| Formula | Space group | Functional | V/N [Å^3/atom] |
|---|---|---|---|
| ZnAlAsS | No. 24 | r²SCAN | 21.3 |
| CuV2Te4 | No. 12 | r²SCAN | 23.6 |
| Ag2HgSiTe3Se | P1 | r2SCAN+rVV10 | 28.9 |
| LaAgHg5 | No. 123 | r²SCAN | 25.6 |